Within r²SCAN+rVV10, CsErTa6Br18 (P-31c) is found to have an electron density of states mass of 4.4 m_e, an effective density of conduction states at 300 K of 2.3e+20 per cm³, a distance to the next conduction band of 0.00 eV, a hole mass of 2.0 m_e, a hole density of states mass of 3.7 m_e and an effective density of valence states at 300 K of 1.8e+20 per cm³.